| formula | space group | system | method | remark | result |
|---|---|---|---|---|---|
| Fe5B3 | I4/mcm | u: 6.6, double counting: fixed, kelvin: 300 | r2SCAN+DMFT at 300 K with U = 6.6 eV and a fixed double counting, paramagnetic | - | band gap of the paramagnetic state from DMFT 0.0 eV |
| RbLaMo2O8 | No. 126 | - | DFT-HSE06 | - | V/N 16.7 Å³ per atom |
| Rh18Zn10AlB8 | No. 127 | - | r2SCAN, quasi-harmonic to first order | - | r2SCAN-calculated average linear thermal expansivity at T = 300 K 9.7 10⁻⁶/K; average linear thermal expansion coefficient from 300 to 1000 K calculated with r2SCAN 10.6 10⁻⁶/K; mode-averaged Grüneisen parameter at 300 K calculated with the r²SCAN functional 2.04; constant-volume thermal pressure coefficient at 300 K from the r2SCAN functional 6.14 MPa/K |
| Zr2TaC3 | No. 139 | N_i defect | DFT-r2SCAN | - | volume change on inserting one N atom 11.4 Å³; ΔM_tot of the cell on adding one N atom 0.00 μB |
| PbAs2O6 | No. 162 | - | DFT-HSE06 | - | calculated E_gap 3.84 eV |
| CdGaAsS | No. 160 | - | r2SCAN+rVV10 | - | net spin moment 0.00 μB per atom |
| Mg2ZnO3 | No. 164 | - | HSE06 with spin-orbit coupling where it matters, at 300 K | - | HSE06 electron DOS mass 0.33 mₑ |
| As2Se5 | P-1 | - | DFT-r2SCAN | - | E_form -0.05 eV atom⁻¹ |
| Hf6C5N | No. 12 | dilute solid solution of magnesium | DFT-r2SCAN | - | ΔH_sol(Mg on Hf site) 1.26 eV; enthalpy of solution of Mg substituting for Hf at the solubility limit 1.45 eV; volume change per Mg atom substituting for Hf -0.3 Å³ |
| BaZnOTe | Cmcm | - | r2SCAN+rVV10 | - | compression modulus 51 GPa |
| Nd3SbTe2 | No. 71 | Cl_i defect | r2SCAN+rVV10 | 4f moments left out | binding energy for single-Cl insertion 0.87 eV; volume change on inserting one Cl atom 29.2 Å³; ΔM_tot of the cell on adding one Cl atom 0.00 μB |
| Ta6V7 | No. 166 | Cl_i defect | DFT-r2SCAN | - | binding energy for single-Cl insertion -1.67 eV; volume change on inserting one Cl atom 18.0 Å³; ΔM_tot of the cell on adding one Cl atom 0.00 μB |